When BaMgPd2Ag2 (space group P-3m1) is calculated with PET-OMAD-S (machine-learned potential), the single-crystal elastic constant C11 is 85.34 GPa, the single-crystal elastic constant C12 is 76.52 GPa, the single-crystal elastic constant C13 is 22.69 GPa, the single-crystal elastic constant C33 is 83.34 GPa and the single-crystal elastic constant C44 is 10.78 GPa.
We ran MACE-MPA-0 (machine-learned potential) on Au2O2Sr (space group I41/amd, #141) and found that its single-crystal elastic constant C11 is 91.73 GPa, its single-crystal elastic constant C12 is 22.92 GPa, its single-crystal elastic constant C13 is 46.36 GPa, its single-crystal elastic constant C33 is 147.6 GPa, its single-crystal elastic constant C44 is -33.02 GPa and its frequency of the highest optical mode at Γ in the computed cell is 506.4 cm⁻¹.
When As4ClKO6 (space group P6/mmm, #191) is calculated with PBEsol, the single-crystal elastic constant C11 is 143.5 GPa, the single-crystal elastic constant C12 is 57.83 GPa, the single-crystal elastic constant C13 is 7.58 GPa, the single-crystal elastic constant C33 is 34.58 GPa and the single-crystal elastic constant C44 is -2.35 GPa.
We ran PET-OMAD-S (machine-learned potential) on Cs4I2O (space group I4/mmm, #139) and found that its single-crystal elastic constant C11 is 22.54 GPa, its single-crystal elastic constant C12 is 4.74 GPa, its single-crystal elastic constant C13 is 5.37 GPa, its single-crystal elastic constant C33 is 20.61 GPa and its single-crystal elastic constant C44 is -1.48 GPa.